Simulation summary

[r2SCAN] pyrochlore iridate Nd2Ir2O7: gain of a non-collinear order over the lowest collinear one = 0.0 meV per magnetic atom, gain of a non-collinear order with the crystal held = 0.0 meV per magnetic atom, gain of a non-coplanar order over the lowest flat or collinear one = 0.0 meV per magnetic atom, gain of the lowest order found, collinear or not, over the try's own = 0.0 meV per magnetic atom, lead of the lowest order, collinear or not, over parallel spins = 0.0 meV per magnetic atom
[r2SCAN] YMnGe [Pnma, orthorhombic]: gain of a non-collinear order over the lowest collinear one = 0.0 meV per magnetic atom, gain of a non-collinear order with the crystal held = 0.0 meV per magnetic atom, gain of a non-coplanar order over the lowest flat or collinear one = 0.0 meV per magnetic atom, gain of the lowest order found, collinear or not, over the try's own = 0.0 meV per magnetic atom, net moment per magnetic atom with spins free to turn = 0.00 μB, magnetisation with spins free to turn = 0.00 T
[r2SCAN] Zr4Mn3Fe3Si2 [P-6m2, hexagonal]: gain of a non-collinear order over the lowest collinear one = 0.0 meV per magnetic atom, gain of a non-collinear order with the crystal held = 0.0 meV per magnetic atom, gain of a non-coplanar order over the lowest flat or collinear one = 0.0 meV per magnetic atom, gain of the lowest order found, collinear or not, over the try's own = 0.0 meV per magnetic atom, net moment per magnetic atom with spins free to turn = 0.92 μB, magnetisation with spins free to turn = 0.35 T
[r2SCAN] Zr2Fe2GeSi [P-6, hexagonal]: gain of a non-collinear order over the lowest collinear one = 0.0 meV per magnetic atom, gain of a non-collinear order with the crystal held = 0.0 meV per magnetic atom, gain of a non-coplanar order over the lowest flat or collinear one = 0.0 meV per magnetic atom, gain of the lowest order found, collinear or not, over the try's own = 0.0 meV per magnetic atom, net moment per magnetic atom with spins free to turn = 0.00 μB, magnetisation with spins free to turn = 0.00 T